DFT results

crystal, space group, case, method, remark, result
O vacancy with added F near the Al₂O₃/As-terminated In₀.₅Ga₀.₅As(001) interface, -, "1.8 Å into amorphous Al₂O₃ from interface 1, the upper As-terminated In₀.₅Ga₀.₅As(001) face against Al₂O₃", HISS, one site in one model; the same calculation in HSE06 missed its lab check, "trap energy ET − EV for the +1/-1 transition, with respect to the In₀.₅Ga₀.₅As valence band 0.64 eV"
V_O+NH defect near the interface of a-SiO₂ on single-layer MoS₂, -, "depth in a-SiO₂ = 1.8 Å, relative to interface 1", HSE06+D3(BJ), one site in one model; not checked against measurements, "binding energy (positive if bound) relative to a free NH radical, charge 0 before and after 6.96 eV; binding energy (positive if bound) relative to a free NH radical (Fermi level at mid-gap of monolayer MoS2) 6.96 eV; binding energy (positive if bound) relative to a free NH radical (Fermi level at the CBM of monolayer MoS2) 6.96 eV"
"ZrN(100) from a bare start, with 9.5 N per nm² substituted, each by 2 O", -, 0.84 nm² surface cell, r2SCAN+rVV10, "a rebuilt layer, which a real surface needn't reach; from a provisional projection; the slab may be too thin", "avg. ICOHP (Zr–N back bonds, intact), before modification, surface Zr binding 1 added O -3.21 eV; final-state average ICOHP of the unbroken back bonds to N of surface Zr atoms having 1 added O neighbors -3.37 eV"
Ga-Zn-O in the amorphous phase (Ga:Zn at. ratio 1:1), -, "O atom (bonded to 2 Ga and 2 Zn; 3.04 Å from the defect) at interstitial H (charge -1; as H on metal; nearest metals Ga at 1.6 Å, Zn at 2.1 Å, Ga at 2.9 Å, Zn at 3.0 Å and Zn at 3.3 Å)", HSE06 on r2SCAN geometries, such values missed their lab check; a learned potential made the glass; usually not the lowest form at this charge, C_Q (e²qQ/h) of ¹⁷O 2.93 MHz
"C₂H₄/TiN(111) (Ti-terminated, clean)", -, "coverage 1.08 per nm², reacted: split into C2H2 (on Ti) and 2 × H (on Ti), 2 C-H bonds opened", rev-vdW-DF2, the same calculation in r2SCAN+rVV10 missed its lab check; other products may be lower, "reactive chemisorption energy, gas-phase reference (negative = exothermic) -4.96 eV"
the aqueous cleavage of the Si-O bond of Si(OSiH3)2Cl-OSiH3 (a cluster model of SiO2) by water (helped by H3PO4), -, "3 further explicit waters, etchant at 1 mol/L, associative path", ωB97M-V/C-PCM//B3LYP-D4, this method missed its lab check; the change with temperature is unreliable; a structure keeps a stray imaginary mode, log10 of the per-bond transition state theory rate in s⁻¹ at 80 °C in 1 M etchant 0.9; log10 of the per-bond transition state theory rate in s⁻¹ at 160 °C in 1 M etchant 1.0
amorphous In-Zn oxide (In:Zn = 1:2), -, "13 O atoms (those within 4 Å of the defect) at an O vacancy (charge +2; the missing O was bonded to 2 In and 2 Zn; nearest metals Zn at 2.2 Å, Zn at 2.7 Å, In at 2.8 Å, In at 3.0 Å and Zn at 3.1 Å)", DFT (r2SCAN), "not checked against measurements; a learned potential made the glass; without the cell's charged background, about 0.2 eV higher per unit of positive charge", average initial-state O 1s core-level binding energy shift relative to the same atoms in the defect-free structure 0.15 eV
amorphous In-Ga-Zn oxide (In:Ga:Zn = 3:1:1), -, "Zn atom (neighbours O at 1.94, 1.95 and 1.99 Å; H at 1.70 Å; nearest metal In at 3.04 Å; 1.7 Å from the defect) at an O vacancy holding one H (charge -1; as H on metal; the missing O was bonded to 2 In and 2 Zn; nearest metals Zn at 1.8 Å, Zn at 1.9 Å, In at 2.1 Å, In at 2.6 Å and Zn at 3.7 Å)", DFT (r2SCAN), "such values missed their lab check; a learned potential made the glass; it may ionize in a larger cell; metals trap two of the electrons, and in HSE06 such forms are almost never as stable as charge +1", ⁶⁷Zn quadrupolar coupling constant C_Q 5.9 MHz; asymmetry ηQ of the quadrupole coupling tensor 0.66
wurtzite zinc monoxide, P6₃mc, "sodium–sulfur defect pair (Na(Zn)–S(O)), charge +1, C1 symmetry, local vibrational mode: the highest of 3 found about its light atoms, mainly a stretch of O-S", DFT (r2SCAN), "its lab check passed, but had no case like this", harm. freq. 644 1/cm; ω_harm (³²S → ³⁴S at the defect S atom) 639 1/cm; ¹⁸O-labelled mode wavenumber in the harmonic approximation (label replacing one ¹⁶O at 1.72 Å from the S of the defect) 622 1/cm
"CoSi₂(111) (bare, Si-Co-Si termination)", -, "O atom (in O3Ru; bonded to Ru, and to Si and Co of the surface) of reacted RuO4 (split into O3Ru (on Co and Si) and O (on Co and Si)), surface coverage 0.91 nm⁻²", r2SCAN ΔSCF on r2SCAN+rVV10 geometries, "its lab check passed, but had no case like this; other products may be lower", BE(O 1s) relative to the Fermi edge with single-line experimental calibration 530.38 eV
Ga-Zn-O in the amorphous phase (Ga:Zn at. ratio 1:5), -, "Zn atom (neighbours O at 1.93, 1.99, 2.03 and 2.05 Å; nearest metal Zn at 2.79 Å; 2.67 Å from the defect) at an O vacancy holding one H (charge 0; as H on metal; the missing O was bonded to 1 Ga and 2 Zn; nearest metals Zn at 1.8 Å, Zn at 2.1 Å, Zn at 2.7 Å, Ga at 2.7 Å and Zn at 2.8 Å)", DFT (r2SCAN), not checked against measurements; a learned potential made the glass; the isotropic part lacks core polarization; this form is never the stable one in HSE06, isotropic HFCC of ⁶⁷Zn 15.7 MHz; principal ⁶⁷Zn hyperfine coupling constant of smallest magnitude 14.5 MHz; ⁶⁷Zn hyperfine principal value (intermediate in magnitude) 15.8 MHz; largest-magnitude ⁶⁷Zn A-tensor principal component 16.8 MHz
Ga-Zn-O in the amorphous phase (Ga:Zn at. ratio 2:1), -, "O atom (bonded to 3 Ga; 3.03 Å from the defect) at interstitial H (charge -1; as H on metal; nearest metals Ga at 1.6 Å, Zn at 2.5 Å, Zn at 3.0 Å, Zn at 3.1 Å and Zn at 3.2 Å)", DFT (r2SCAN), such values missed their lab check; a learned potential made the glass; usually not the lowest form at this charge, C_Q (e²qQ/h) of ¹⁷O 4.27 MHz; asymmetry ηQ of the quadrupole coupling tensor 0.69
outward migration of atomic carbon at the silicon-terminated (021) surface of ZrSi₂, -, "axes c < a < b, 1.6 C atoms/nm², from its most stable site 2.58 to 5.16 Å deep to that up to 2.58 Å deep", RPBE + harmonic transition-state theory on rescaled rev-vdW-DF2 geometries and vibrations, not checked against measurements, log₁₀[k(200 °C)/s⁻¹] 4.4; log₁₀[k(300 °C)/s⁻¹] 6.0; log₁₀[k(400 °C)/s⁻¹] 7.0
SiH2(NHtBu)2 adsorbed on bare rutile TiO2(110), -, "non-dissociative adsorption, θ = 0.65 nm⁻²", r2SCAN+rVV10, "at best metastable, as a reacted form is lower in r2SCAN+rVV10", net QTAIM charge of the adsorbate 0.22 e; VL shift upon adsorption -1.19 eV
low-cristobalite SiO₂ (101) facet terminated by single silanols at 4.9/nm², -, "C atom (in C8H21HfO4; bonded to 3 H and C; C-C 1.51 Å; one of 2 alike) of reacted Hf(OEt)4 (turned into C8H21HfO4 (with H from the slab, on O)), surface coverage 0.61 nm⁻²", r2SCAN ΔSCF on r2SCAN+rVV10 geometries, not checked against measurements; other products may be lower, core-level C 1s binding-energy shift (relative to C bonded to 3 H and C in gaseous Hf(OEt)4) 0.04 eV
SiO₂ on InGaZnO₄ (both amorphous), -, O atom (bonded to 3 Si at 1.76 to 1.81 Å; 4.7 Å from the defect's centre; 5.7 Å into the amorphous SiO2 from the other interface) at an O vacancy (charge +2; 3.0 Å into the amorphous SiO2 from the interface) in a stack, r2SCAN ΔSCF on HSE06 geometries, atoms' shifts narrowly missed their lab check; one small model of the interface; includes a wider rearrangement of the stack; atoms move off their sites; includes this model's interface dipole; not converged with the cell's size, O 1s binding energy shift relative to the average inside the defect-free amorphous InGaZnO₄ 4.59 eV
prereactive complex in the gas-phase abstraction reaction of AlCl₃ with GeH₃ forming AlCl₂ and GeH₃Cl, -, doublet spin state, ωB97X-D3(BJ), -, r(Al–Cl) of the scissile bond 2.09 angstrom; Mayer bond order of the reaction's scissile Al–Cl bond 1.19; Ge–Cl separation for the bond created by the reaction 3.62 angstrom; Ge-Cl Mayer bond order (bond formed by the reaction) 0.04
In-Zn-O in the amorphous phase (In:Zn at. ratio 1:1), -, "O atom (bonded to 1 In and 3 Zn; 3.17 Å from the defect) at an O vacancy (charge 0; the missing O was bonded to 1 In and 3 Zn; nearest metals In at 1.9 Å, Zn at 2.0 Å, Zn at 2.3 Å, Zn at 2.4 Å and In at 2.9 Å)", DFT (r2SCAN), not checked against measurements; a learned potential made the glass; it may ionize in a larger cell; with the core hole its sign may differ, initial-state ΔBE(O 1s) vs. the O mean in the defect-free film -0.19 eV; initial-state O 1s core-level shift (CLS) from the same atom's binding energy in the pristine structure 0.10 eV
"bare, unpassivated (110) GaAs", -, "surface Ga atom (bonded to 2 As, and to 2 F of the adsorbate; 0.5 Å below the adsorbate-free surface's top heavy atom) beside reacted ClF3 (split into Cl (on As), F (on As) and 2 × F (on Ga)), surface coverage 0.74 nm⁻²", HSE06 ΔSCF on r2SCAN+rVV10 geometries, "its lab check passed, but had no case like this; its calibration, in a metal, may not carry over; other products may be lower", "Ga 2p3/2 binding energy (referenced to the vacuum level of the adsorbate-free surface, calibrated to one measured line) 1122.29 eV"
one extra Tl atom in 7% F fluorosilicate glass (SiOF), -, "q = +1, cell-to-cell mean", DD-PBE0 on r2SCAN geometries, not checked against measurements; the glass is a bond-switching model, migration barrier over 10 Å from the lowest-energy site 1.24 eV
the reaction Co(tmeda)Cl* + Al(C2H5)3Cl* → Co(tmeda)(C2H5)Cl* + Al(C2H5)2Cl* on Al/Co-terminated CoAl(110), -, tmeda: tetramethylethylenediamine, harmonic transition-state theory on r2SCAN+rVV10//rev-vdW-DF2, "the same calculation in rev-vdW-DF2 missed its lab check on barriers; the energy of spin polarization is rev-vdW-DF2's; the program warned about an electronic state; may be too high, as its change with spin is borrowed; only an estimate, as no saddle converged; the slab's lower magnetic state isn't used", "common logarithm of the rate constant of the forward reaction in s⁻¹ per site, at 200 °C and unit coverages -12.4; common logarithm of the rate constant of the forward reaction in s⁻¹ per site, at 300 °C and unit coverages -8.0; common logarithm of the rate constant of the forward reaction in s⁻¹ per site, at 400 °C and unit coverages -4.9; log10 kb (s⁻¹ per site, unit coverages) at 300 °C -5.4"
luzonite Ga3AlAs4, P-43m, "interstitial Fe, an ordered alloy", DD-RSH-CAM, a lower state may be missing; this method missed its lab check, max. stable charge state q 2 e; lowest stable charge state 0.00 e
CoSi (cobalt monosilicide), P2₁3, "Br trapped at a vacancy of Si, Br coordinated by 7 Co and 6 Si", PBEsol on rescaled r2SCAN geometries, "not checked against measurements; the small cell strains the interstitial, raising its energy", "interstitial Br–vacancy binding energy without zero-point correction (positive = attractive) 8.39 eV; zero-point-corrected vacancy binding energy E_bind of interstitial Br (ZPE from r2SCAN, positive when binding is favorable) 8.39 eV"
HfB2, P6/mmm, Zn migration by the interstitial mechanism, RPBE on r2SCAN geometries, not checked against measurements; may not be converged with the cell's size; a lower path may be missing, "transition-state solution energy of Zn, highest saddle, vs. elemental bulk Zn 11.77 eV"
sphalerite zinc monoselenide, -, "substitutional arsenic impurity at the selenium site (As(Se)), [defect] = 1×10²⁰ cm⁻³, q = -1, ignoring scattering from mobile carriers", HSE06 (partly with r2SCAN force constants) + T-matrix and Boltzmann transport, the same calculation in r2SCAN missed its lab check on dopants that give free carriers; the defect's scattering is probably a little low; the change in the bonds probably reaches beyond the atoms calculated, decrease in the lattice contribution to the thermal conductivity at room temperature 6.0 %; extra thermal resistivity at room temperature 3.6 m K/kW
amorphous 1:4:1 indium-gallium-zinc oxide, -, "Zn atom (bonded to 4 O; 2.70 Å from the defect) at interstitial H (charge -1; as a hydroxyl; nearest metals Zn at 2.7 Å, In at 2.7 Å, In at 3.1 Å, Zn at 3.2 Å and Ga at 3.3 Å)", DFT (r2SCAN), "not checked against measurements; a learned potential made the glass; metals trap two of the electrons, and in HSE06 such forms are almost never as stable as charge +1; without the cell's charged background, about 0.2 eV higher per unit of positive charge; with the core hole its sign may differ", initial-state ΔBE(Zn 1s) vs. the Zn mean in the defect-free film 0.09 eV; initial-state Zn 1s core-level shift (CLS) from the same atom's binding energy in the pristine structure -0.04 eV
diffusion of the pair of substitutional S and a vacancy on Ni sites along the coincidence interface of NiAl(110) with Si-terminated 3C-SiC(111), -, "10:14 supercell match, relative rotation 10.9°, with the strain (1.4% and -0.6%) applied to SiC", RPBE, the same calculation in r2SCAN missed its lab check; an idealized interface, "defect segregation energy, E_seg, from the NiAl bulk to the boundary (negative for attraction) -2.32 eV"
one substitutional nickel atom on the titanium sublattice 2.8 Å beneath the Si/Ti-terminated (131) facet of TiSi₂ in the C54 structure, -, axis convention a < b < c, BEEF-vdW on rescaled rev-vdW-DF2 geometries, the same calculation in rev-vdW-DF2 missed its lab check on pure metals, "substitution energy E_sub (Ni from FM bulk Ni, Ti to bulk Ti) 1.88 eV; energy of segregation from the corresponding site 4.6 Å deep to this site (negative if favorable) 0.20 eV"
zinc-blende gallium(III) antimonide, -, "substitutional nickel impurity at the gallium site (Ni(Ga)), M_tot = 2 μ_B at q = -1, M_tot = 1 μ_B at q = -2", hybrid DFT (HSE06), -, mass-weighted lattice relaxation ΔQ between the -1 and -2 charge states 2.96 amu^½ Å; ΔR_max between charge states -1 and -2 0.13 angstrom
HfZrO₄ (hafnium zirconate), Pc, "lanthanum–silicon defect pair (La(Zr)–Si(Hf)), polar orthorhombic, layer-by-layer Hf/Zr ordering on (001), defect charge -1", DFT (r2SCAN), such values missed their lab check, "defect-induced change in the 1s binding energy of one oxygen atom 4.1 Å from the center of the defect (initial-state model, relative to the perfect crystal) -0.34 eV"
rutile SnO2, P42/mnm, "F on O's site next to In on Sn's site, charge +1, spin 1/2, about Cs symmetry, nucleus: F with 2 Sn at 2.16 to 2.17 Å and 1 In at 2.32 Å, part of the defect, 3.33 Å from the atom with the most spin", DD-PBE0 on HSE06 geometries, -, isotropic part of the fluorine-19 hyperfine coupling -3.54 MHz; anisotropic ¹⁹F hyperfine constant b (A∥ = a + 2b) 1.15 MHz; net spin within the atom's Voronoi cell -0.001 electrons
adsorbed acetylacetonate on Al-terminated NiAl(100), -, "1.49 nm² cell, acac: acetylacetonate", rev-vdW-DF2, not checked against measurements, "mean formation energy per adsorbate at 0.7 per nm², referenced to CH₄(g), H₂O(g) and H₂(g) 1.72 eV; mean formation energy per adsorbate at 1.3 per nm², referenced to CH₄(g), H₂O(g) and H₂(g) 1.78 eV; mean formation energy per adsorbate at 2.0 per nm², referenced to CH₄(g), H₂O(g) and H₂(g) 1.81 eV; mean formation energy per adsorbate at 2.7 per nm², referenced to CH₄(g), H₂O(g) and H₂(g) 1.85 eV; mean formation energy per adsorbate at 3.3 per nm², referenced to CH₄(g), H₂O(g) and H₂(g) 2.22 eV"